With rSCAN, we obtain for Cd2MoN4W (space group P-6m2) (on the lattice of Zn2WMoN4) a calculated band-gap energy of 0.17 eV.

Calculations on PuIn3 (space group Pm-3m) with HSE12s (remark: not the ground state) yield a calculated band-gap energy of 0.00 eV.

With AM05, we obtain for RhCu2 (space group Cmcm) a calculated band-gap energy of 0.00 eV.

Calculations on delafossite YCuO2 (space group R-3m) (+2.4% biaxial strain in the (10-10) plane, other dimensions held) with GW (G₀W₀@PBE) yield a calculated band-gap energy of 3.76 eV. Measurements on unstrained YCuO2 (phase not stated) find an optical gap of 3.5 eV.

With HSE06, we obtain for Br3CsMn (space group P63/mmc) (+2% biaxial strain in the (0001) plane, other dimensions held) (remark: not the ground state) a calculated band-gap energy of 3.62 eV.

With revPBE0, we obtain for AlO4Ta (space group P1) (on the lattice of GaTaO4) a calculated band-gap energy of 5.33 eV.

Calculations on S5Sn6 (space group C2/m) with HSE06 yield a calculated band-gap energy of 0.00 eV.

Calculations on AlAs2Ga2Sb (space group P3m1) with M06-SX yield a calculated band-gap energy of 0.43 eV.

Calculations on AuAgCl6 (space group P312) (+2.25% biaxial strain in the (0001) plane) with HSE06 yield a calculated band-gap energy of 1.28 eV.

Calculations on PdSi3Zr (space group P2/m) with HSE03 yield a calculated band-gap energy of 0.00 eV.

Calculations on AsK4MgP (space group R3m) with r2SCAN yield a calculated band-gap energy of 0.81 eV.

With HSE06, we obtain for B3InN2P2 (space group Pm) a calculated band-gap energy of 0.00 eV.